Computed values

r2SCAN meta-GGA gives Ba3CaTb8Pd4O20 (Fdd2, no. 43) a ΔEf of -2.96 eV atom⁻¹. the study of a defect in HSE06 (on r²SCAN+rVV10's structures) predicts that interstitial H in KYTe2 (R-3m, no. 166) has a donor ionisation energy EC − ED calculated with HSE06 of 0.98 eV, a HSE06 acceptor ionisation energy of the defect, measured from the top of the valence band of 0.99 eV and a distance of the deepest charge transition level from the closer band edge, calculated with HSE06 of 0.98 eV.